Relaxed structures from a DFT study of randomly placed Cl atoms on Si sites in NiSi2 (Fm-3m); 5.8 per 100 lattice sites, or 9% of the Si sites

They can include metastable forms, forms that only their symmetry keeps from distorting, and reference structures, such as a clean host or a free molecule. Many lattices were held, and may come from another functional. Learned potentials proposed many of the starting structures, and made any amorphous part.

A periodic cell (12 Cl, 69 Ni and 126 Si atoms), relaxed in PBEsol with the lattice free:
207
Lattice="5.5152 -8.1922 8.1999 -10.9281 -8.0897 -2.6981 8.2967 -8.1755 -10.9328" pbc="T T T"
Si -1.231 -15.041 -12.175
Ni -2.631 -13.72 -10.956
Ni 0.161 -16.429 -10.852
Ni 5.518 -10.909 -10.875
Ni 8.257 -8.153 -10.885
Ni 2.81 -13.684 -10.778
Si 4.256 -14.997 -9.564
Si 6.852 -12.277 -9.568
Si 4.109 -9.577 -9.551
Si 6.871 -9.537 -9.601
Si -1.243 -17.733 -9.494
Si 1.518 -17.739 -9.507
Si -4.001 -15.041 -9.545
Si -1.177 -15.048 -9.533
Si 1.507 -15.047 -9.509
Si 1.373 -12.28 -9.521
Si 4.133 -12.266 -9.519
Cl -2.314 -12.378 -9.202
Ni -2.57 -16.373 -8.167
Ni 2.907 -16.384 -8.162
Ni 2.78 -10.887 -8.184
Ni 8.128 -10.781 -8.218
Ni 5.479 -8.255 -8.244
Ni 0.197 -19.112 -8.09
Ni 0.254 -13.776 -8.09
Ni 5.476 -13.588 -8.128
Ni -5.325 -13.883 -8.033
Cl -1.208 -10.479 -7.119
Si 4.186 -12.206 -6.858
Si -1.212 -17.713 -6.821
Si 1.516 -17.705 -6.778
Si -3.851 -14.978 -6.808
Si -1.26 -15.025 -6.847
Si 1.587 -15.028 -6.787
Si 4.198 -14.979 -6.792
Si 1.526 -12.263 -6.817
Si 6.951 -12.235 -6.802
Si -4.078 -12.146 -6.789
Si 4.146 -9.56 -6.849
Si 1.475 -9.514 -6.814
Si 6.897 -9.512 -6.83
Si 4.186 -6.875 -6.831
Si 1.574 -20.433 -6.693
Si 4.195 -17.65 -6.705
Si -6.621 -12.54 -6.666
Si 4.312 -20.49 -6.612
Si 6.791 -17.658 -6.597
Si 6.785 -14.784 -6.594
Si -0.955 -12.551 -6.626
Si 10.165 -12.882 -6.402
Ni 0.111 -16.31 -5.477
Ni 2.89 -13.576 -5.477
Ni -2.6 -13.507 -5.473
Ni 5.552 -10.881 -5.507
Ni 2.861 -8.226 -5.466
Ni 2.923 -19.036 -5.419
Ni -5.527 -10.823 -5.407
Ni -2.745 -8.026 -5.418
Ni 5.478 -16.267 -5.313
Ni 8.293 -13.548 -5.329
Ni 0.207 -10.944 -5.304
Si 1.452 -14.905 -4.151
Si -3.989 -14.845 -4.189
Si -4.036 -12.102 -4.217
Si 1.534 -20.391 -4.09
Si -1.341 -17.555 -4.097
Si 1.57 -17.604 -4.144
Si 9.708 -15 -4.115
Si -1.275 -14.914 -4.128
Si 4.218 -14.858 -4.051
Si 1.523 -12.297 -4.083
Si 4.287 -12.274 -4.14
Si 6.942 -12.188 -4.103
Si 1.511 -9.557 -4.118
Si 4.245 -9.564 -4.144
Si 6.959 -9.573 -4.147
Si -1.387 -9.485 -4.119
Si -4.111 -9.399 -4.134
Si 1.455 -6.953 -4.134
Si -1.167 -6.861 -4.107
Si 4.149 -6.946 -4.053
Si 4.252 -20.467 -4.006
Si 4.17 -17.686 -3.987
Si 6.974 -14.953 -4.026
Si 12.434 -15.02 -4.023
Si -6.859 -12.17 -4.043
Si -1.298 -12.18 -4.039
Si 9.673 -12.245 -3.952
Si -9.543 -9.433 -3.981
Si 6.905 -20.491 -3.924
Si 6.833 -17.597 -3.91
Si 9.668 -17.61 -3.901
Si -6.753 -9.383 -3.93
Cl 1.025 -4.133 -3.879
Ni 0.128 -18.814 -2.986
Ni -5.312 -13.463 -2.898
Ni -2.737 -16.163 -2.794
Ni 2.82 -16.153 -2.831
Ni 0.08 -13.61 -2.766
Ni 2.938 -10.961 -2.842
Ni -2.781 -10.839 -2.791
Ni 0.08 -8.294 -2.768
Ni 5.646 -8.23 -2.805
Ni 5.547 -19.023 -2.692
Ni 11.053 -13.671 -2.722
Ni 5.664 -13.559 -2.71
Ni 8.283 -10.86 -2.734
Ni -8.1 -10.718 -2.671
Ni 8.301 -16.273 -2.633
Ni -5.423 -8.124 -2.607
Ni 2.801 -5.581 -2.633
Ni -2.371 -5.531 -2.549
Cl -3.783 -3.834 -1.865
Si 1.601 -9.574 -1.566
Si -1.34 -17.541 -1.474
Si 1.341 -17.436 -1.497
Si 1.595 -12.335 -1.467
Si -1.342 -12.226 -1.463
Si -1.339 -9.592 -1.463
Si 4.258 -9.589 -1.483
Si 1.35 -6.936 -1.489
Si 4.339 -6.817 -1.509
Si 4.087 -17.567 -1.418
Si 4.31 -15.03 -1.415
Si -1.374 -14.865 -1.365
Si 1.435 -14.941 -1.408
Si -4.035 -14.793 -1.441
Si 4.25 -12.271 -1.415
Si -6.669 -12.164 -1.425
Si -4.06 -12.152 -1.386
Si 9.69 -12.24 -1.382
Si -4.047 -9.476 -1.351
Si 6.939 -9.53 -1.405
Cl 0.31 -20.215 -1.294
Si 6.913 -17.735 -1.314
Si 9.699 -14.958 -1.33
Si 12.383 -15.031 -1.327
Si 6.998 -14.918 -1.315
Si 7.018 -12.241 -1.335
Si -9.589 -9.453 -1.345
Si -6.745 -9.487 -1.29
Si -1.264 -6.988 -1.276
Si -6.766 -6.814 -1.261
Si -3.988 -6.834 -1.268
Si -1.133 -4.025 -1.279
Si 1.514 -4.182 -1.013
Ni 0.247 -10.98 -0.349
Ni 2.981 -8.144 -0.31
Ni 2.968 -13.738 -0.16
Ni -0.014 -16.149 -0.097
Ni -2.779 -13.532 -0.051
Ni 5.558 -10.884 -0.102
Ni 2.452 -18.677 -0.047
Ni 5.687 -16.283 -0.035
Ni 8.375 -13.596 0.05
Ni -5.38 -10.836 0.048
Ni -0.05 -5.531 0.019
Ni -2.661 -8.294 0.085
Si 1.956 -6.235 0.749
Cl 0.654 -9.168 0.913
Si 4.3 -6.781 1.034
Si 1.654 -12.344 1.124
Si 1.409 -14.91 1.224
Si 4.282 -12.414 1.229
Si 4.197 -15.11 1.335
Si -1.364 -14.869 1.33
Si 6.837 -12.212 1.259
Si 4.163 -9.454 1.264
Si 6.723 -9.344 1.259
Si 1.275 -17.454 1.422
Si 7.007 -15.027 1.36
Si -3.991 -14.862 1.42
Si -6.58 -12.223 1.534
Si -4.052 -12.229 1.468
Cl -1.149 -11.497 1.504
Si -4.066 -9.575 1.459
Si -1.399 -6.713 1.462
Cl -1.837 -18.086 1.671
Si -1.531 -9.266 1.743
Si 9.189 -12.448 1.895
Ni 3.158 -11.028 2.529
Ni 8.026 -10.616 2.486
Cl 1.466 -4.056 2.507
Ni 5.611 -13.73 2.632
Ni -0.027 -13.611 2.617
Ni 5.424 -7.875 2.649
Cl 1.703 -7.207 2.716
Ni -2.735 -16.252 2.8
Ni 3.418 -5.618 2.815
Ni -5.303 -13.603 2.95
Ni -2.83 -10.88 2.997
Ni -0.343 -7.961 3.119
Cl 1.243 -10.856 3.501
Cl 1.753 -14.071 3.882
Si 4.12 -9.506 4.025
Si 6.616 -9.31 3.993
Si -1.258 -14.943 4.098
Si 4.149 -12.336 4.085
Si -3.987 -14.993 4.23
Si -1.388 -12.307 4.352
Si 4.274 -6.915 4.403
Si 0.967 -9.038 4.642
Ni 5.507 -10.733 5.536
Ni -2.686 -13.747 5.644
Ni 2.846 -8.295 5.609
Ni -0.216 -10.754 5.766
Si 4.158 -9.591 6.933

A periodic cell (12 Cl, 69 Ni and 126 Si atoms), relaxed in PBEsol with the lattice free:
207
Lattice="8.2108 8.2486 -5.3519 -10.9291 8.1865 -2.7408 0.1069 8.2999 13.6173" pbc="T T T"
Si -4.111 15.109 -6.695
Si -1.462 15.19 -6.654
Ni -0.143 10.941 -5.367
Ni 8.134 8.335 -5.267
Ni -2.768 13.801 -5.289
Cl 4.26 9.466 -4.993
Si 1.259 9.632 -4.079
Si -1.363 12.363 -4.055
Si 4.109 12.432 -4.06
Si -1.321 9.546 -3.966
Si -4.005 9.664 -3.998
Si -6.768 12.309 -3.961
Si -3.988 12.334 -3.957
Si 1.291 12.361 -4.048
Si -1.385 15.14 -3.99
Si 1.326 15.112 -4.047
Si 4.078 6.818 -3.864
Si -6.696 9.707 -3.941
Si 6.878 9.667 -3.852
Si -4.087 15.05 -3.88
Ni 2.693 11.207 -2.755
Ni -0.039 8.106 -2.661
Ni -0.052 13.746 -2.72
Ni -5.321 8.364 -2.611
Ni -8.166 10.997 -2.578
Ni -2.606 10.97 -2.628
Ni -5.35 13.553 -2.588
Ni -2.715 16.44 -2.558
Ni 2.756 5.399 -2.541
Ni 5.583 8.159 -2.502
Si 4.549 10.057 -1.967
Cl 2.509 9.228 -1.647
Si -1.309 4.119 -1.355
Si 1.362 15.033 -1.403
Si -3.923 4.077 -1.32
Si 1.365 4.065 -1.26
Si 1.308 6.698 -1.257
Si -4.033 6.92 -1.301
Si -6.798 7.128 -1.34
Si -9.61 9.612 -1.342
Si -3.967 9.649 -1.278
Si -1.206 9.593 -1.279
Si -6.786 9.656 -1.278
Si -3.997 12.285 -1.251
Si -1.293 12.349 -1.288
Si 1.325 12.378 -1.336
Si 4.057 12.43 -1.298
Si -1.379 15.024 -1.324
Si -1.357 17.816 -1.251
Si 4.183 6.748 -1.205
Si -1.34 6.859 -1.247
Si 6.917 9.584 -1.16
Si -6.804 12.334 -1.212
Si -4.101 15.071 -1.21
Si -4.045 17.855 -1.22
Ni 0.022 16.319 -0.077
Ni -2.518 2.861 0.046
Ni -5.452 5.618 -0.003
Ni -8.252 8.296 0.014
Ni 5.507 11.054 0.02
Ni 2.704 13.798 -0.008
Ni -0.047 5.389 0.107
Ni -2.696 8.261 0.074
Ni -5.408 10.961 0.079
Ni 0.016 11.056 0.121
Ni -8.237 13.626 0.107
Ni -2.674 13.685 0.072
Ni -2.685 19.18 0.116
Ni 2.681 7.902 0.192
Ni -5.29 16.479 0.163
Si 1.047 9.287 1.032
Cl 3.813 9.813 1.097
Cl -7.202 15.584 1.143
Si -4.107 6.872 1.34
Si -6.83 9.597 1.342
Si -1.244 17.634 1.335
Si 1.462 17.561 1.252
Si 4.207 6.723 1.391
Si -1.439 6.79 1.359
Si -9.583 9.552 1.405
Si -4.071 9.609 1.386
Si -1.418 9.644 1.42
Si -9.57 12.282 1.445
Si -4.075 12.376 1.41
Si -1.328 12.357 1.448
Si 1.421 12.402 1.424
Si 4.173 12.611 1.354
Si 1.334 15.013 1.382
Si -1.366 15.078 1.406
Si 4.035 15.166 1.408
Si -1.378 4.103 1.495
Si 1.364 4.11 1.479
Si 1.273 6.722 1.462
Si -6.788 12.324 1.464
Si 6.832 12.354 1.525
Si -4.013 15.077 1.475
Si -4.057 17.897 1.499
Cl -1.578 20.197 1.932
Ni -5.485 8.209 2.647
Ni -2.815 5.526 2.724
Ni -0.211 8.092 2.72
Ni -8.207 10.824 2.696
Ni -2.747 11.019 2.745
Ni 5.489 13.879 2.739
Ni 0.244 18.79 2.65
Ni 0.032 2.759 2.842
Ni 2.996 11.302 2.803
Ni -5.306 13.646 2.815
Ni -0.026 13.785 2.784
Ni -2.637 16.508 2.767
Ni -2.721 22.217 2.754
Ni 2.553 16.235 2.873
Ni -5.205 19.488 2.858
Cl 1.55 9.585 3.173
Si -1.437 4.133 4.045
Si -6.819 9.541 4.03
Si -4.085 9.572 3.954
Si -6.857 12.227 4.002
Si -9.639 12.253 3.972
Si 1.104 6.723 4.068
Si -1.501 6.841 4.111
Si -4.15 6.909 4.06
Si -1.367 9.651 4.121
Si -1.35 12.388 4.095
Si 1.451 12.448 4.142
Si 6.832 12.622 4.132
Si 6.812 15.287 4.075
Si -3.92 17.992 4.118
Si -3.997 12.414 4.166
Si 4.239 12.527 4.221
Si 4.136 15.112 4.229
Cl -6.702 15.229 4.185
Si -3.928 15.15 4.153
Si -1.319 15.164 4.157
Si -1.273 17.805 4.217
Si -6.644 18.096 4.168
Si -3.852 20.762 4.24
Si 4.326 9.984 4.318
Si 1.329 15.006 4.282
Si 1.35 17.672 4.324
Cl -0.126 20.738 4.292
Ni -8.369 13.786 4.849
Ni -5.384 10.906 5.331
Ni -0.181 5.411 5.42
Ni -2.796 8.266 5.423
Ni 0.018 11.154 5.43
Ni -2.605 13.796 5.507
Ni -5.209 16.666 5.462
Ni 2.872 8.614 5.633
Ni 2.811 13.733 5.603
Ni 5.61 16.435 5.592
Ni -2.655 19.251 5.586
Ni -0.023 16.39 5.654
Ni 2.791 19.237 5.711
Ni 0.068 22.344 5.752
Si -9.903 14.706 6.233
Si 1.218 7.102 6.492
Si -3.742 9.962 6.508
Si 3.997 17.621 6.476
Si -1.401 6.935 6.72
Si -1.263 9.794 6.742
Cl 1.716 20.983 6.65
Si 1.421 9.84 6.773
Si -3.944 12.492 6.828
Si -1.178 12.513 6.831
Si -6.505 11.929 6.901
Si 1.443 12.373 6.906
Cl -7.305 13.925 6.906
Si 1.407 15.075 6.908
Si 4.187 15.077 6.927
Si -4.032 15.209 6.889
Si -3.977 17.915 6.916
Si -1.31 17.906 6.892
Si -6.565 17.979 6.937
Si -3.917 20.688 6.9
Si 4.293 12.49 6.953
Si -1.353 15.109 6.975
Si 6.957 15.216 6.995
Si 1.354 17.797 6.958
Si -1.342 20.725 6.951
Ni -0.124 8.344 7.973
Ni -2.482 11.246 8.178
Ni 2.918 11.184 8.239
Ni 0.113 13.774 8.295
Ni 2.676 16.317 8.267
Ni -2.646 16.542 8.289
Ni -5.219 19.361 8.296
Ni -5.212 13.737 8.36
Ni 5.592 13.836 8.354
Ni -7.921 16.754 8.475
Cl -4.214 9.64 8.568
Si -6.312 11.89 9.244
Cl 2.039 8.418 9.284
Si -9.471 15.296 9.543
Si -1.188 9.711 9.575
Si -1.188 12.407 9.642
Si 1.515 12.356 9.632
Si -3.974 15.173 9.636
Si -1.264 15.157 9.593
Si -6.621 15.279 9.65
Si -3.845 12.431 9.709
Si 4.238 12.434 9.675
Si 1.481 15.04 9.715
Ni 0.138 11.067 10.982
Ni -2.566 13.857 10.996
Si -1.252 9.682 12.198
Si 1.45 9.742 12.375

A periodic cell (12 Cl, 69 Ni and 126 Si atoms), relaxed in PBEsol with the lattice free:
207
Lattice="-2.7733 -13.6162 0.0033 -10.9384 2.6944 -8.1738 5.4821 -2.7072 -13.6448" pbc="T T T"
Si -6.804 -12.051 -20.491
Si -6.877 -9.495 -20.503
Si -6.751 -4.183 -20.396
Si -6.786 -6.841 -20.344
Si -6.285 -0.902 -20.048
Ni -5.536 -13.377 -19.178
Ni -8.231 -10.808 -19.058
Ni -5.511 -8.3 -19.118
Ni -5.478 -2.765 -19.034
Cl -1.677 -1.582 -18.397
Si -4.519 -0.857 -18.221
Cl -4.394 -5.916 -17.906
Si -3.809 -3.777 -17.932
Si -4.156 -12.207 -17.668
Si -9.623 -12.149 -17.716
Si -6.864 -12.1 -17.721
Si -6.833 -9.514 -17.689
Si -4.144 -9.495 -17.661
Si -6.97 -6.906 -17.682
Si -1.438 -6.857 -17.665
Si -1.274 -4.283 -17.721
Si -6.897 -4.065 -17.68
Si -1.499 -9.571 -17.608
Si -6.906 -1.315 -17.595
Ni -5.578 0.179 -16.353
Ni -2.725 -13.589 -16.313
Ni -5.513 -10.861 -16.295
Ni -0.136 -10.917 -16.292
Ni -8.264 -8.273 -16.305
Ni -0.056 -5.562 -16.292
Ni -8.221 -2.664 -16.319
Ni -2.758 -8.226 -16.23
Ni -5.715 -5.516 -16.18
Ni -2.59 -3.073 -16.192
Cl -3.701 -1.185 -16.16
Si -1.414 -15.022 -14.973
Si -4.156 -12.3 -15.027
Si -1.434 -12.285 -14.962
Si -6.919 -12.179 -14.956
Si 1.315 -12.246 -14.976
Si -6.872 -9.56 -14.964
Si -4.141 -9.561 -14.956
Si 1.264 -9.573 -15.014
Si -9.656 -9.542 -14.977
Si 1.27 -6.922 -15.038
Si -9.493 -6.794 -15.006
Si 1.299 -4.185 -15.003
Si -6.855 -4.001 -14.97
Si -1.263 -1.439 -14.984
Si -9.622 -12.228 -14.937
Si -1.445 -9.594 -14.919
Si -6.895 -6.925 -14.944
Si -1.421 -6.871 -14.946
Si -4.144 -6.83 -14.925
Si -4.151 -4.178 -14.918
Si -1.279 -4.217 -14.863
Si -6.799 -1.327 -14.937
Cl 3.872 -3.906 -13.95
Ni -5.501 -13.562 -13.642
Ni -0.04 -13.593 -13.627
Ni -2.798 -10.947 -13.62
Ni 2.648 -10.915 -13.618
Ni -8.273 -10.827 -13.609
Ni -0.084 -8.27 -13.638
Ni -5.498 -8.243 -13.594
Ni 2.579 -5.783 -13.625
Ni -8.199 -5.435 -13.649
Ni -5.507 -2.785 -13.564
Ni 0.032 -2.759 -13.629
Ni -2.73 -5.521 -13.541
Ni -8.162 -0.044 -13.538
Si -6.842 -6.817 -12.367
Si -1.389 -1.39 -12.401
Si -4.12 -1.34 -12.398
Si 1.387 -14.828 -12.257
Si -6.936 -12.304 -12.345
Si -4.151 -12.29 -12.325
Si -1.422 -12.278 -12.28
Si -9.634 -12.218 -12.333
Si 1.342 -12.237 -12.279
Si -4.125 -9.599 -12.251
Si 1.331 -9.583 -12.257
Si -9.614 -9.47 -12.306
Si -6.887 -9.547 -12.265
Si -4.13 -6.863 -12.276
Si -9.536 -6.792 -12.264
Si -9.581 -4.071 -12.297
Si -6.834 -4.125 -12.266
Si -4.078 -4.094 -12.292
Si -1.346 -4.089 -12.285
Si -9.551 -1.375 -12.267
Si -6.825 -1.409 -12.265
Si 1.381 -1.402 -12.32
Si -1.408 -9.609 -12.216
Si 1.271 -7.073 -12.249
Si -1.35 -6.858 -12.25
Cl 1.886 -4.527 -11.889
Ni -2.828 -13.663 -11.029
Ni -5.566 -10.997 -11.043
Ni -0.007 -10.962 -10.952
Ni -10.987 -10.772 -11.017
Ni -8.253 -8.207 -10.96
Ni -2.768 -8.199 -11.016
Ni -10.868 -5.435 -10.979
Ni -5.423 -5.442 -10.981
Ni -8.225 -2.778 -10.965
Ni -2.743 -2.676 -11.029
Ni 2.729 -8.204 -10.884
Ni 0.013 -5.449 -10.898
Ni 2.809 -2.616 -10.861
Ni -5.509 0.006 -10.946
Si -9.676 -12.18 -9.789
Si -4.273 -12.386 -9.684
Si -1.443 -12.325 -9.65
Si -4.03 -4.08 -9.66
Si -1.312 -3.982 -9.658
Si -4.155 -1.416 -9.65
Si 1.341 -1.318 -9.719
Si -9.574 1.439 -9.662
Si -6.892 -12.28 -9.615
Si -6.839 -9.659 -9.618
Si -4.254 -9.632 -9.63
Si -9.597 -9.492 -9.561
Si -12.281 -9.402 -9.622
Si -9.667 -6.777 -9.58
Si -1.263 -6.831 -9.615
Si 1.441 -6.746 -9.557
Si -6.85 -4.032 -9.611
Si -9.54 -1.431 -9.561
Si -6.868 -1.413 -9.645
Si -1.423 -1.363 -9.634
Si 1.294 -12.202 -9.533
Si 1.361 -9.544 -9.542
Si -3.895 -6.887 -9.535
Cl -6.729 -6.777 -9.545
Si -9.458 -4.169 -9.515
Si 1.334 -3.97 -9.366
Cl -1.633 -9.471 -8.634
Ni -2.473 -5.384 -8.364
Ni -8.247 -0.011 -8.368
Ni -2.978 -11.244 -8.3
Ni -8.195 -10.836 -8.268
Ni -5.498 -2.751 -8.349
Ni -2.865 -0.11 -8.268
Ni -0.016 -13.546 -8.204
Ni -13.538 -10.641 -8.235
Ni -5.562 -8.235 -8.217
Ni -10.945 -8.09 -8.229
Ni -8.152 -5.579 -8.199
Ni -0.088 -2.616 -8.206
Ni 0.229 -7.998 -8.132
Ni -10.709 -2.779 -8.029
Cl -6.381 0.886 -7.484
Cl 1.084 -0.935 -7.039
Si -9.401 1.498 -7.02
Si -9.57 -9.485 -6.861
Cl -4.103 -5.08 -6.899
Si -9.48 -4.275 -6.865
Si -6.722 -1.589 -6.854
Si -9.469 -1.272 -6.865
Si -4.254 -12.53 -6.84
Si -1.394 -12.07 -6.792
Si -6.893 -9.569 -6.777
Si -9.566 -6.864 -6.794
Si -1.296 -6.701 -6.827
Si 1.455 -6.678 -6.774
Si -6.837 -4.203 -6.836
Si -1.302 -4.004 -6.797
Si 1.377 -3.986 -6.782
Si -4.117 -1.591 -6.843
Si -1.605 -1.444 -6.763
Si -6.727 -12.299 -6.737
Si -4.32 -7.233 -6.671
Si -6.908 -6.904 -6.654
Cl -3.638 -10.106 -6.452
Si -1.052 -9.153 -6.544
Ni -8.122 -2.778 -5.602
Ni -0.004 -10.778 -5.45
Ni 0.06 -5.386 -5.473
Ni -8.271 -8.193 -5.36
Ni -2.684 -8.065 -5.373
Ni -5.325 -0.201 -5.404
Ni -2.871 -13.586 -5.331
Ni -5.512 -10.915 -5.332
Ni -2.75 -2.744 -5.315
Ni -5.634 -5.571 -5.246
Si -1.454 -12.163 -4.149
Si -6.913 -9.581 -4.065
Si -1.317 -6.723 -4.136
Si -4.209 -4.091 -4.056
Si -1.374 -4.086 -4.091
Si -6.89 -12.293 -4.036
Si -4.191 -12.289 -3.979
Si -1.379 -9.437 -3.993
Si -4.194 -6.891 -4.007
Si -4.096 -1.449 -3.955
Si 1.326 -1.362 -4.048
Si -4.19 -9.462 -3.93
Si -1.374 -1.399 -3.937
Ni -2.849 -5.454 -2.843
Ni -2.758 -10.804 -2.745
Ni 0.061 -2.809 -2.719
Ni -2.785 0.006 -2.701
Si -4.125 -12.164 -1.401
Si -1.371 -9.391 -1.378
Si -1.394 -3.877 -1.391
Cl -1.405 -6.099 -1.255
